Computed values

formula & space group & case & method & electronic density of states near the Fermi level (within about 0.4 eV) [states/eV per atom] & spin polarization P close to the Fermi level [%] & net spin magnetic moment per cell [μ_B] & maximum local spin moment [μ_B] \\
\hline
rhombohedral Y$_2$Fe$_3$Al & R$\bar{3}$m, No. 166 & Hf on the Y site (HfY), substitution level 1/8 & HSE & 0.555 & -15.12 & 24.45 & 2.850 \\